Simulation summary

formula & symmetry & case & functional & result & measured \\
\hline
RaTe & Fm-3m & - & GGA-PBE & density 6.12 g/cm³; cohesive energy 3.56 eV/atom & - \\
post-spinel NaMn$_2$O$_4$ & - & - & r²SCAN & density 4.66 g/cm³; energy above competing phases -14 meV/atom; cohesive energy 4.79 eV/atom & - \\
YMnGa & P4/nmm & - & r²SCAN & density 5.69 g/cm³; cohesive energy 3.91 eV/atom; states at Fermi level 0.461 per eV per atom & - \\
Sr$_7$NiSn & No. 139 & - & r²SCAN & density 3.25 g/cm³; cohesive energy 2.35 eV/atom; states at Fermi level 0.61 per eV per atom & - \\
MnNiAs & P63mc & - & r²SCAN & density 7.38 g/cm³; energy above competing phases 61 meV/atom; cohesive energy 3.94 eV/atom; states at Fermi level 0.35 per eV per atom & - \\
NbNI & No. 129 & - & r2SCAN+rVV10 & density 6.39 g/cm³; energy above competing phases 193 meV/atom; cohesive energy 5.16 eV/atom & - \\
LaBiFe2O6 & Imm2 & - & r2SCAN+U & density 7.59 g/cm³ & - \\
antifluorite Na$_2$O & - & - & r²SCAN & density 2.48 g/cm³; cohesive energy 3.02 eV/atom & density 2.36 g/cm³, cohesive energy 881 kJ/mol (atomization energy of the solid, per formula unit) \\
LiTlZn2O4 & I-42m & - & r²SCAN & density 6.66 g/cm³; cohesive energy 3.68 eV/atom & - \\
NaCu$_3$TiSe$_4$ & No. 215 & - & r²SCAN & density 4.77 g/cm³; energy above competing phases 0 meV/atom; cohesive energy 3.86 eV/atom & - \\
YOs$_2$Ge$_2$ & No. 139 & - & r²SCAN & density 11.51 g/cm³; energy above competing phases 23 meV/atom; cohesive energy 6.06 eV/atom; states at Fermi level 0.56 per eV per atom & - \\
La$_2$CuInSe$_5$ & No. 36 & - & r2SCAN+rVV10 & density 6.52 g/cm³; energy above competing phases 42 meV/atom; cohesive energy 4.72 eV/atom & - \\
Rb$_2$SiF$_6$ & No. 186 & - & r²SCAN & density 3.70 g/cm³; energy above competing phases -82 meV/atom; cohesive energy 4.69 eV/atom & Rb2SiF6 (Fm-3m): density 3.332 g/cm³ \\
zircon-type CaCrO$_4$ & - & - & r2SCAN+U & density 3.17 g/cm³; energy above competing phases -159 meV/atom & density 3.14 g/cm³ (chromatite) \\
Rb$_2$ThUO$_6$ & No. 225 & - & r²SCAN & density 7.13 g/cm³; energy above competing phases 59 meV/atom; cohesive energy 6.18 eV/atom & - \\
Zr$_3$Be$_5$Zn & No. 189 & - & GGA-PBEsol & density 5.10 g/cm³; states at Fermi level 0.59 per eV per atom & - \\
Cs$_3$RbPdI$_2$ & No. 166 & - & GGA-PBE & density 3.08 g/cm³; energy above competing phases 102 meV/atom; cohesive energy 2.12 eV/atom & - \\
Cs$_2$HfF$_6$ & No. 63 & - & r²SCAN & density 5.81 g/cm³; energy above competing phases 45 meV/atom; cohesive energy 5.12 eV/atom & - \\
CaMoF$_6$ & No. 132 & - & r2SCAN+U & density 3.90 g/cm³; energy above competing phases -32 meV/atom & - \\
KLaH3 & P4/nmm & - & GGA-PBE & density 3.58 g/cm³; energy above competing phases 175 meV/atom; cohesive energy 2.67 eV/atom; states at Fermi level 0.46 per eV per atom & - \\
Cu$_2$AlCrO$_4$ & No. 164 & - & r2SCAN+U & density 5.41 g/cm³; energy above competing phases 9 meV/atom & - \\
MnTiO$_4$ & No. 109 & - & PBE+U & density 4.53 g/cm³ & - \\
AgHgOBr & P21/c & - & r2SCAN+rVV10 & density 8.03 g/cm³; cohesive energy 2.48 eV/atom & - \\
CaB$_2$C$_2$ & No. 140 & spin polarization neglected & r²SCAN & density 2.70 g/cm³; cohesive energy 6.37 eV/atom & - \\